According to HISS, an N vacancy with added OH near the interface of Si3N4 on the polar faces of GaN (1.2 Å into the amorphous Si3N4 from interface 1, the Ga face, (0001), of GaN against Si3N4) (remark: one site in one model; shallow levels aren't counted; the passivant doesn't stay bonded at the defect) has an energetically favoured charge state with E_F at the top of the GaN valence band of 2 e and a stable charge q at the GaN conduction-band edge Fermi level position of 0.00 e.